{"compound": "AgBiSn3Te5 (silver bismuth tin telluride)", "space_group": "No. 8", "system": "temperature: 600", "method": "PET-OMAD, anharmonic (SCPH), on a structure that the potential relaxed and DFT didn't", "minimum static SCPH frequency in the supercell at 600 K with a machine-learning interatomic potential [cm^-1]": -5, "SCPH static frequency of the lowest cell-doubling phonon at 600 K with an MLIP [cm^-1]": -2, "static SCPH frequency of the lowest zone-center optical mode at 600 K using an MLIP [cm^-1]": -5, "static ω(Γ) of the lowest optical mode, if IR-active, at T = 600 K (SCPH, MLIP) [cm^-1]": -5, "lattice anharmonicity σ from SCPH calculations at 600 K with a machine-learned force field": 0.52, "V(600 K) from SCPH with an ML potential [A^3/atom]": 30.87}